First-principles data

crystal  symmetry  method  result
demicheleite-(Cl) (bismuth thiochloride)  Pnma  r2SCAN+rVV10  F_vib(50 K) 27 meV/atom; F_vib(100 K) 21 meV/atom; F_vib(200 K) -3 meV/atom; F_vib(298 K) -38 meV/atom; F_vib(600 K) -188 meV/atom; F_vib(1000 K) -446 meV/atom
Ca4Al2Si2O11  C2  r²SCAN  Ca RMS displacement per axis at 0 K 0.049 angstrom; Al RMS displacement per axis at 0 K 0.042 angstrom; Si RMS displacement per axis at 0 K 0.039 angstrom; O RMS displacement per axis at 0 K 0.057 angstrom